When a free-standing (011) slab of nonpolar orthorhombic (Pbcn) Hf0.5Zr0.5O2 with 8 cation layers (indexed on a 4.9 × 5.7 × 5.2 Å cell, Hf and Zr in alternate planes, with 3 H2O taken up on each face per 38 Å² cell) is calculated with r2SCAN+rVV10 (remark: not checked against measurements; sensitive to the arrangement of H), the bond length averaged over cation layer 7 counting inward from the surface with the higher vacuum level E_vac is 2.089 Å and the bond length averaged over cation layer 8 counting inward from the surface with the higher vacuum level E_vac is 2.085 Å.